{"compound": "methylated amorphous SiO2 (a model of SiOCH), with 2.8 Si-CH3 and 1.4 OH per nm²", "system": "reaction C4H10O3P* + H2O → BuPO3H2 + OH* at a full inhibitor layer of butylphosphonic acid (bound by BuPO3H2 + OH* → PC4H10O3* + H2O; 0.7 per nm²), 1.45 nm² cell", "method": "HSE06-D3(BJ)//r2SCAN+rVV10", "remark": "r2SCAN+rVV10 missed its lab check on layers' densities and losses; one patch of a glass that a learned potential made; the products lie above the transition state; the saddle covers only an earlier part of the step; the slab may have a lower form", "ΔE‡ (from the adsorbed state) [eV]": 0.67, "transition-state energy referenced to the reactants at infinite separation [eV]": 0.17}